{"compound": "Ag2ZnSiTe4", "space_group": "I-42m", "method": "r2SCAN+rVV10 and r2SCAN", "largest shear thickness coupling k2 [%]": 0.0, "largest clamped film e31f [C/m²]": 0.04, "largest harvesting figure [GPa]": 0.02}
{"compound": "CaCN2", "space_group": "R-3m", "method": "DFT (r2SCAN)", "mean longitudinal polar phonon [meV]": 59}
{"compound": "Ba2Zn2O2TeSe", "space_group": "P3m1", "method": "DFT (r2SCAN)", "remark": "signs depend on the cell's orientation", "piezoelectric strain coefficient (d15) [pC/N]": -10.1, "piezoelectric strain coefficient (d22) [pC/N]": 2.5, "piezoelectric strain coefficient (d31) [pC/N]": -0.4, "piezoelectric strain coefficient (d33) [pC/N]": -1.3}
{"compound": "ScVO3", "space_group": "R-3", "method": "r2SCAN+U", "vibrational free energy (50 K) [meV/atom]": 68, "vibrational free energy (100 K) [meV/atom]": 67, "vibrational free energy (200 K) [meV/atom]": 61, "vibrational free energy (298 K) [meV/atom]": 48, "vibrational free energy (600 K) [meV/atom]": -29, "vibrational free energy (1000 K) [meV/atom]": -186}
{"compound": "MgNbRuIn", "space_group": "F-43m", "method": "DFT (r2SCAN)", "strongest infrared line [cm-1]": 168, "strongest infrared line's intensity [km/mol]": 2763, "total infrared intensity [km/mol]": 3001, "highest polar longitudinal frequency [cm-1]": 315}
{"compound": "SrPdGa3", "space_group": "Cmcm", "method": "DFT (r2SCAN)", "electron phonon coupling lambda": 0.32, "three lowest branches share of lambda [%]": 19, "superconducting temperature [K]": 0.00, "superconducting temperature anisotropic [K]": 0.00, "Sommerfeld coefficient with phonon enhancement [mJ/(K² mol of formula units)]": 4.3, "states of both spins at Fermi level [per eV per atom]": 0.27}
{"compound": "Ba2AgF8", "space_group": "Immm", "method": "r2SCAN and HSE06", "electronic permittivity": 2.87, "ionic permittivity": 4.98, "refractive index": 1.69, "birefringence": 0.318, "reflectance below the gap": 0.066, "electronic polarisability [Å³ per formula unit]": 15.5}
{"compound": "NiPtO3", "space_group": "R-3", "method": "r2SCAN+U", "mean phonon frequency (Ni) [cm-1]": 220, "mean phonon frequency (Pt) [cm-1]": 205, "mean phonon frequency (O) [cm-1]": 502}
{"compound": "TbPt2Si2", "space_group": "I4/mmm", "method": "DFT (r2SCAN)", "vibrational free energy (50 K) [meV/atom]": 32, "vibrational free energy (100 K) [meV/atom]": 27, "vibrational free energy (200 K) [meV/atom]": 4, "vibrational free energy (298 K) [meV/atom]": -29, "vibrational free energy (600 K) [meV/atom]": -171, "vibrational free energy (1000 K) [meV/atom]": -419}
{"compound": "YZrF7", "space_group": "P21", "system": "electrons", "method": "r2SCAN+SOC", "Seebeck coefficient at 600 K (doping 1e+18 per cm³) [μV/K]": -759, "Seebeck coefficient at 600 K (doping 1e+19 per cm³) [μV/K]": -560, "Seebeck coefficient at 600 K (doping 1e+20 per cm³) [μV/K]": -362, "Seebeck coefficient at 600 K (doping 1e+21 per cm³) [μV/K]": -168}
{"compound": "BaSrMnSe3", "space_group": "Pnma", "method": "r2SCAN+rVV10", "rms displacement at 298 K (Ba, a) [Å]": 0.104, "rms displacement at 298 K (Ba, b) [Å]": 0.091, "rms displacement at 298 K (Ba, c) [Å]": 0.110, "rms displacement at 298 K (Sr, a) [Å]": 0.135, "rms displacement at 298 K (Sr, b) [Å]": 0.105, "rms displacement at 298 K (Sr, c) [Å]": 0.101}
{"compound": "MgFeSiO4", "space_group": "Pnma", "method": "r2SCAN+U", "rms displacement along one axis at 0 K (Mg) [Å]": 0.050, "rms displacement along one axis at 0 K (Fe) [Å]": 0.042, "rms displacement along one axis at 0 K (Si) [Å]": 0.040, "rms displacement along one axis at 0 K (O) [Å]": 0.054}